1. H$_{2}$MnTe$_{2}$ in C2/m, no. 12: r²SCAN+rVV10 on-site magnetic moment m_Mn 3.54 Bohr magnetons, on-site magnetic moment m_Te -0.18 Bohr magnetons
2. BaSrPtGe in R3m: r²SCAN+rVV10 reflectivity (450 nm) 31 %, reflectivity (550 nm) 45 %, reflectivity (633 nm) 55 %, reflectivity (650 nm) 56 %
3. Ti8MnGe2 in Immm: DFT-r2SCAN maximum integrated spin magnetization within an atomic sphere 0.87 Bohr magnetons
4. LuNi2Ge2 in I4/mmm: DFT-r2SCAN average Bader volume per Lu atom 14.7 Å3, average Bader volume per Ni atom 13.6 Å3, average Bader volume per Ge atom 17.6 Å3
5. AsGe$_{2}$Zr$_{5}$ in I4/mcm, no. 140: DFT-r2SCAN first-neighbor distance r(Ge–Ge) 2.70 Å, distance between the nearest zirconium and germanium atoms 2.74 Å, distance between the nearest zirconium and arsenic atoms 2.92 Å
6. C$_{4}$Nb$_{2}$TaTi in P2/m, no. 10: DFT-r2SCAN magnitude of e²qQ/h at the Ta site 194 MHz, position of the highest-frequency peak in the tantalum NQR spectrum 38.7 MHz
7. AgPu$_{3}$S$_{8}$Tl$_{4}$ in R$\bar{3}$m, no. 166: r²SCAN+rVV10 average Bader charge of Tl 0.60 e, average Bader charge of Ag 0.51 e, average Bader charge of Pu 1.90 e, average Bader charge of S -1.08 e
8. SrPd2SnAs in P4/nmm: DFT-r2SCAN unscreened Drude ħω_p 4.81 eV, unscreened plasma energy (minimum over polarisation directions) 2.89 eV, lowest-energy plasmon 11.71 eV, plasmonic FOM (−Re ε/Im ε) at 633 nm 0.75, solar energy absorption of an opaque layer 37 %, visible light transmittance of a 10 nm film 44 %